At the DFT-HSE06 level, BaVSSe₂ (Amm2) (spin polarization neglected) (remark: doubtful) shows a theoretical band gap of 0.65 eV.
According to GW (G₀W₀@HSE06), ordered CdTe₀.₅S₀.₂₅Se₀.₂₅ (Cm) has a theoretical band gap of 1.59 eV.
At the DFT-HSE06 level, Nb₃Ru₅Ir₄ intermetallic (Pmmm) shows a theoretical band gap of 0.00 eV.
According to DFT-HSE06, monoclinic Pt₃Si ((100) plane strained biaxially by -1%) has a theoretical band gap of 0.00 eV.
According to DFT-r2SCAN, Zr6AuSn (Pm-3) has a theoretical band gap of 0.00 eV.
At the DFT-r2SCAN level, MgMnRu2 (R-3m) (+3% biaxial strain in the (0001) plane, other dimensions held) shows a theoretical band gap of 0.00 eV.
At the HSE06+D3 level, CClN (Pmmn) (at 4.5 GPa) shows a theoretical band gap of 6.49 eV.
At the B3PW91 level, Bi2Si3O9 (P63/m) (+1.5% biaxial strain in the (10-10) plane, other dimensions held) shows a theoretical band gap of 5.45 eV.
At the DFT-r2SCAN level, Ga₄Al₂N₅P (Cm) shows a theoretical band gap of 0.41 eV.
According to DFT-HSE06, the sodium vanadium telluride Na₃VTe₄ (R3m) has a theoretical band gap of 0.89 eV.
At the HSE06@PBE level, the magnesium indium sulfide MgIn₂S₄ (P6₃mc) shows a theoretical band gap of 1.48 eV.
According to TM, the magnesium indium tin antimonide MgInSnSb (P4mm) has a theoretical band gap of 0.00 eV.
According to DFT-PBEsol, AuSbO₂ (R3̄m) ((0001) plane strained biaxially by -3%) has a theoretical band gap of 0.00 eV.
When ZnTe (cubic, F-43m) is measured, the band gap is 2.28 eV (300 K, direct). According to AM05, the zinc telluride ZnTe (P6₄22) has a theoretical band gap of 0.44 eV.
According to PBEsol+DMFT, MnCo₅Tl₆ intermetallic (Cmmm) has a theoretical band gap of 0.00 eV.
According to TM, ordered Mo₀.₅W₀.₅ (P4/nmm) has a theoretical band gap of 0.00 eV.